crystal; symmetry; functional; result
VTaMg2O6; No. 146; r²SCAN+U; "average Bader charge of Mg 1.76 e; average Bader charge of Ta 3.00 e; average Bader charge of V 1.98 e; average Bader charge of O -1.42 e"
Mg3Hg; P63/mmc; DFT (r2SCAN); "average Bader charge of Mg 1.41 e; average Bader charge of Hg -4.24 e"
Pd4Ca2GeAs3; No. 115; DFT (r2SCAN); "average Bader charge of Ca 1.45 e; average Bader charge of Pd -0.48 e; average Bader charge of Ge 0.14 e; average Bader charge of As -0.38 e"
Sn2Ga2Au7Ag; No. 139; DFT (r2SCAN); "average Bader charge of Ag 0.27 e; average Bader charge of Au -0.44 e; average Bader charge of Ga 0.69 e; average Bader charge of Sn 0.71 e"
Fe12Y2P7; No. 174; DFT (r2SCAN); "average Bader charge of Y 1.67 e; average Bader charge of Fe 0.35 e; average Bader charge of P -1.08 e"
MnCaSrSe3; No. 63; r²SCAN+rVV10; "average Bader charge of Sr 1.54 e; average Bader charge of Ca 1.48 e; average Bader charge of Mn 0.99 e; average Bader charge of Se -1.34 e"
NiY5S4; No. 12; DFT (r2SCAN); "average Bader charge of Y 1.72 e; average Bader charge of Ni -2.16 e; average Bader charge of S -1.62 e"
C18H20N8NiO2; No. 2; r²SCAN+rVV10; "average Bader charge of Ni 0.80 e; average Bader charge of C 0.46 e; average Bader charge of O -1.18 e; average Bader charge of N -1.40 e; average Bader charge of H 0.22 e"
SnIn8Mg2; No. 12; DFT (r2SCAN); "average Bader charge of Mg 1.45 e; average Bader charge of In -0.33 e; average Bader charge of Sn -0.25 e"
BaAu2Bi4; P42/mnm; r²SCAN+rVV10; "average Bader charge of Ba 1.31 e; average Bader charge of Au -0.83 e; average Bader charge of Bi 0.09 e"
MnZn2Tl3F9; No. 164; r²SCAN+U; "average Bader charge of Tl 0.88 e; average Bader charge of Zn 1.51 e; average Bader charge of Mn 1.65 e; average Bader charge of F -0.81 e"
SnInPt4La2; No. 164; DFT (r2SCAN); "average Bader charge of La 1.64 e; average Bader charge of Pt -1.11 e; average Bader charge of In 0.61 e; average Bader charge of Sn 0.54 e"
Y4PtAsSe2; P2/m; DFT (r2SCAN); "average Bader charge of Y 1.79 e; average Bader charge of Pt -2.23 e; average Bader charge of As -1.92 e; average Bader charge of Se -1.51 e"
ZnRu2Si; No. 225; DFT (r2SCAN); "average Bader charge of Ru -0.55 e; average Bader charge of Zn 0.49 e; average Bader charge of Si 0.61 e"
InBi2Rb3S6; No. 12; r²SCAN+rVV10; "average Bader charge of Rb 0.79 e; average Bader charge of Bi 1.37 e; average Bader charge of In 1.45 e; average Bader charge of S -1.10 e"
Zn2As2O7; C2/c; DFT (r2SCAN); "average Bader charge of Zn 1.45 e; average Bader charge of As 2.87 e; average Bader charge of O -1.23 e"
CsXeF7; P213; DFT (r2SCAN); "average Bader charge of Cs 0.96 e; average Bader charge of Xe 3.24 e; average Bader charge of F -0.60 e"
CuYNa2F8; No. 2; DFT (r2SCAN); "average Bader charge of Na 0.91 e; average Bader charge of Y 2.40 e; average Bader charge of Cu 1.59 e; average Bader charge of F -0.73 e"
coulsellite (AlMg3CaNa3F14); -; DFT (r2SCAN); "average Bader charge of Na 0.91 e; average Bader charge of Ca 1.70 e; average Bader charge of Mg 1.79 e; average Bader charge of Al 2.64 e; average Bader charge of F -0.89 e"
InPt3Nb12; No. 47; DFT (r2SCAN); "average Bader charge of Nb 0.59 e; average Bader charge of Pt -2.08 e; average Bader charge of In -0.84 e"
K4Ac3PuS8; R-3m; r²SCAN+rVV10; "average Bader charge of K 0.81 e; average Bader charge of Ac 2.05 e; average Bader charge of Pu 1.86 e; average Bader charge of S -1.41 e"
C4H12N2O6V2; No. 14; r²SCAN+U+rVV10; "average Bader charge of N -1.13 e; average Bader charge of H 0.24 e; average Bader charge of V 2.24 e; average Bader charge of C 0.26 e; average Bader charge of O -1.03 e"
Al2Ti3O; No. 213; DFT (r2SCAN); "average Bader charge of Ti 0.99 e; average Bader charge of Al -0.75 e; average Bader charge of O -1.46 e"
PbAl5Ra5; No. 187; DFT (r2SCAN); "average Bader charge of Ra 1.08 e; average Bader charge of Al -0.66 e; average Bader charge of Pb -2.11 e"
GaZn3Mg4Sr2; No. 115; DFT (r2SCAN); "average Bader charge of Sr 1.34 e; average Bader charge of Mg 1.24 e; average Bader charge of Zn -1.98 e; average Bader charge of Ga -1.73 e"
Zr3Ni3Sb4; I-43d; DFT (r2SCAN); "average Bader charge of Zr 1.60 e; average Bader charge of Ni -0.80 e; average Bader charge of Sb -0.60 e"
RhLaSrO4; No. 107; DFT (r2SCAN); "average Bader charge of Sr 1.59 e; average Bader charge of La 2.11 e; average Bader charge of Rh 1.33 e; average Bader charge of O -1.26 e"
Rb2PoBr6; No. 87; r²SCAN+rVV10; "average Bader charge of Rb 0.87 e; average Bader charge of Po 1.64 e; average Bader charge of Br -0.56 e"
SrMn3B4O12; No. 5; r²SCAN+U; "average Bader charge of Sr 1.66 e; average Bader charge of Mn 1.98 e; average Bader charge of B 2.42 e; average Bader charge of O -1.44 e"
AlBeF5; No. 15; DFT (r2SCAN); "average Bader charge of Be 1.79 e; average Bader charge of Al 2.65 e; average Bader charge of F -0.89 e"
Sn2PtLa; No. 63; DFT (r2SCAN); "average Bader charge of La 1.52 e; average Bader charge of Pt -1.47 e; average Bader charge of Sn -0.03 e"
NiRa2N2; No. 139; DFT (r2SCAN); "average Bader charge of Ra 1.42 e; average Bader charge of Ni 0.27 e; average Bader charge of N -1.56 e"